{"compound": "TiRuIr₆", "space_group": "No. 225", "method": "r2SCAN", "mass per unit volume [g/cm³]": 19.11, "energy relative to the most stable decomposition products [meV/atom]": -3, "atomization energy per atom [eV atom⁻¹]": 7.13, "DOS(EF) [per eV per atom]": 0.67}
{"compound": "gallium vanadate (GaVO₄)", "space_group": "No. 152", "method": "r2SCAN+U", "mass per unit volume [g/cm³]": 3.31, "energy relative to the most stable decomposition products [meV/atom]": 20}
{"compound": "LaOTe₂", "space_group": "No. 63", "method": "r2SCAN+rVV10", "mass per unit volume [g/cm³]": 6.38, "energy relative to the most stable decomposition products [meV/atom]": 102, "atomization energy per atom [eV atom⁻¹]": 5.01, "DOS(EF) [per eV per atom]": 0.19}
{"compound": "Li₄ON₂", "space_group": "No. 123", "method": "r2SCAN", "mass per unit volume [g/cm³]": 1.80, "energy relative to the most stable decomposition products [meV/atom]": 101, "atomization energy per atom [eV atom⁻¹]": 3.65}
{"compound": "Pd₃ZnAl₂", "space_group": "No. 51", "method": "r2SCAN", "mass per unit volume [g/cm³]": 8.60, "atomization energy per atom [eV atom⁻¹]": 4.29, "DOS(EF) [per eV per atom]": 0.331}
{"compound": "Ac₂Si₂O₇", "space_group": "No. 14", "method": "r2SCAN", "mass per unit volume [g/cm³]": 6.69, "energy relative to the most stable decomposition products [meV/atom]": -74, "atomization energy per atom [eV atom⁻¹]": 6.81}
{"compound": "Zr2BeGeTe", "space_group": "Pmmn", "method": "r2SCAN+rVV10", "mass per unit volume [g/cm³]": 6.60, "atomization energy per atom [eV atom⁻¹]": 5.37, "DOS(EF) [per eV per atom]": 0.292}
{"compound": "titanium disulfide (TiS₂)", "space_group": "No. 166", "method": "r2SCAN+D4", "mass per unit volume [g/cm³]": 3.08, "energy relative to the most stable decomposition products [meV/atom]": 8, "expt.": "TiS2 (CdI2 type, P-3m1): density = 3.242 g/cm³ (single crystal, measured density)"}
{"compound": "SrLa₃Te₄", "space_group": "No. 221", "method": "PBEsol", "mass per unit volume [g/cm³]": 6.36, "energy relative to the most stable decomposition products [meV/atom]": 20, "DOS(EF) [per eV per atom]": 0.54}
{"compound": "GaV₃O₉", "space_group": "No. 15", "method": "r2SCAN", "mass per unit volume [g/cm³]": 3.12, "energy relative to the most stable decomposition products [meV/atom]": 5, "atomization energy per atom [eV atom⁻¹]": 5.67}
{"compound": "CaMg₂Sb₂", "space_group": "No. 164", "method": "r2SCAN", "mass per unit volume [g/cm³]": 3.88, "energy relative to the most stable decomposition products [meV/atom]": -98, "atomization energy per atom [eV atom⁻¹]": 3.01, "expt.": "density = 3.95 g/cm³ (Al2CaSi2 type, direct density measurement)"}
{"compound": "ThOs₄As₉P₃", "space_group": "No. 146", "method": "r2SCAN", "mass per unit volume [g/cm³]": 9.69, "atomization energy per atom [eV atom⁻¹]": 4.88}